{"formula": "Mg2ScCu9", "sg": "C2/m", "case": "neutral Cu vacancy (site 3 of 3), 36-atom cell, from the pure elements", "xc": "PET-MAD-S 1.6 (machine-learned potential)", "formation energy [eV]": 1.25}
{"formula": "monoclinic Y6RhZn5", "sg": "C2/m, #12", "case": "Au_Zn (next to 8 Y and 6 Zn), on 1 of 15 sublattice sites", "xc": "PET-OMat-S (machine-learned potential)", "substitution energy [eV]": -1.01}
{"formula": "orthorhombic CrIr3 (100) surface", "sg": "Pmmn, #59", "case": "8.5 Å slab", "xc": "vdW-DF-C09", "remark": "doubtful: it includes the strain energy of another functional's geometry", "surface energy [J/m2]": 3.41}
{"formula": "RbHS", "sg": "P21/m", "case": "(010) surface, 20.2 Å film", "xc": "PET-MAD-S 1.6+D3(BJ) (machine-learned potential)", "surface energy [J/m2]": 0.33}
{"formula": "monoclinic ordered CdS0.25Se0.75 (010) surface", "sg": "C2/m, #12", "case": "5.9 Å slab", "xc": "DFT-r2SCAN", "mean distance to the nearest neighbour [Å]": 2.723, "distance between the film's outermost nuclei [Å]": 4.016, "shortest distance between two atoms [Å]": 2.660}
{"formula": "beta-LiSn", "sg": "I41/amd", "case": "(001) surface, 17.1 Å film", "xc": "r²SCAN+SOC", "work function [eV]": 4.04}
{"formula": "cubic Ti4Cu3O12", "sg": "Im-3, #204", "xc": "PBEsol+DMFT", "largest lasting moment of a d shell in the paramagnet [μB]": 0.258, "largest instantaneous moment of a d shell [μB]": 0.849}
{"formula": "tetragonal Rb2MgMnF6", "sg": "P4/mmm, #123", "case": "Zn_Mg, on 1 of 4 sublattice sites", "xc": "r²SCAN+rVV10", "remark": "not the ground state", "net spin moment of the cell [μB]": 20, "largest spin moment on one atom [μB]": 4.392}
{"formula": "monoclinic Hf3V2S10", "sg": "C2/m, #12", "case": "two-dimensional structure, number of layers: 2", "xc": "r²SCAN+D3(BJ)", "work function [eV]": 6.36}
{"formula": "monoclinic MgCu2SiS2Se2", "sg": "C2, #5", "case": "N_S, on 1 of 8 sublattice sites", "xc": "DFT-r2SCAN", "substitution energy [eV]": 1.55}
{"formula": "ScNbB3", "sg": "Cmcm", "case": "(001) surface, 6.2 Å film", "xc": "DFT-r2SCAN", "surface energy [J/m2]": 3.32}
{"formula": "tetragonal LaTiIr2Ga", "sg": "I-4m2, #119", "xc": "r²SCAN-L", "remark": "doubtful: it includes the strain energy of another functional's geometry", "formation energy [eV/atom]": -0.85}
{"formula": "monoclinic RbGeFBr2", "sg": "P21/m, #11", "case": "In_Ge, on 1 of 6 sublattice sites", "xc": "DFT-HSE06", "substitution energy [eV]": 0.29}
{"formula": "tetragonal La2Pd4Al3Si", "sg": "P-4m2, #115", "case": "Pt_Pd (site 2 of 3), on 1 of 16 sublattice sites", "xc": "DFT-r2SCAN", "density of states within about 0.4 eV of the Fermi level [states/eV per atom]": 0.591}
{"formula": "orthorhombic Ti12InSn3", "sg": "Pmmm, #47", "xc": "WC", "density of states within about 0.4 eV of the Fermi level [states/eV per atom]": 1.525}
{"formula": "tetragonal MgLaSn (100) surface", "sg": "I4/mmm, #139", "case": "4.5 Å slab", "xc": "DFT-PBEsol", "work function [eV]": 3.14}